Ta$_{2}$K$_{3}$SbO$_{9}$ (space group P$\bar{3}$m1) was studied in HSE06, where its calculated energy band gap equals 4.59 eV.
In$_{3}$AsSb$_{2}$ (space group P$\bar{4}$m2) was studied in r²SCANh (remark: doubtful: the k-mesh, or the interpolation on it, may be too coarse), where its calculated energy band gap equals 0.29 eV.
AlCuZr (space group P6$_{3}$/mmc) was studied in PBEsol+SOC, where its calculated energy band gap equals 0.00 eV.
Within RS-DDH, Sc$_{2}$MgSeSTe$_{2}$ (space group P1) is found to have a calculated energy band gap of 2.52 eV.